Calculated properties

reaction AlH3(N(CH3)3)* → AlH3* + N(CH3)3* on Al-terminated RuAl(100) precovered with 7.4 CO per nm², 1.07 nm² cell | harmonic transition-state theory on r²SCAN+rVV10//rev-vdW-DF2 (remark: the same calculation in rev-vdW-DF2 missed its lab check on clean surfaces' barriers; only an estimate, as no saddle converged; may be too fast, as any rise to the separated fragments isn't counted) | log₁₀ of the forward rate constant kf (s⁻¹) at 200 °C -0.3 | log₁₀ of the forward rate constant kf (s⁻¹) at 300 °C 2.2 | log₁₀ of the forward rate constant kf (s⁻¹) at 400 °C 4.0 | log10 of the unblocked reaction probability per gas-surface encounter at 300 °C (no blocking by the layer) 0.0
reaction Zr(N(CH3)2)3(Cp)* + H* → Zr(N(CH3)2)2(Cp)* + HN(CH3)2* on Si-terminated ZrSi2(021) (axes c < a < b) | harmonic transition-state theory on r²SCAN+rVV10//rev-vdW-DF2 (remark: the same calculation in rev-vdW-DF2 missed its lab check on barriers; the saddle is only one stage's, and another may be higher; DFT didn't follow the whole path) | log10(kf/s⁻¹) at 200 °C, per site at unit coverages -3.0 | log10(kf/s⁻¹) at 300 °C, per site at unit coverages -0.4 | log10(kf/s⁻¹) at 400 °C, per site at unit coverages 1.3 | log10 of the reverse rate constant in s⁻¹ at 300 °C, per site at unit coverages -7.4
decomposition of surface-bound CH3O to surface-bound HCHO and hydrogen adatom on Ir(100) | harmonic transition-state theory on optB88-vdW//rev-vdW-DF2 (remark: the same calculation in rev-vdW-DF2 missed its lab check on barriers) | log₁₀ of the forward rate constant kf (s⁻¹) at 200 °C 7.1 | log₁₀ of the forward rate constant kf (s⁻¹) at 300 °C 8.1 | log₁₀ of the forward rate constant kf (s⁻¹) at 400 °C 8.8 | log10 of the reverse rate constant in s⁻¹ at 300 °C, per site at unit coverages 5.1
the reaction Mo(CH2CHCH2)Cp(CO)2* → MoCp(CO)2* + CH2CHCH2* on Mo(321) | harmonic transition-state theory on optB88-vdW//rev-vdW-DF2 (remark: the same calculation in rev-vdW-DF2 missed its lab check on barriers; an adsorbate's ring lies on the surface, and has nearly left its metal; DFT didn't follow the whole path) | log₁₀ of the forward rate constant kf (s⁻¹) at 200 °C 7.2 | log₁₀ of the forward rate constant kf (s⁻¹) at 300 °C 8.2 | log₁₀ of the forward rate constant kf (s⁻¹) at 400 °C 8.9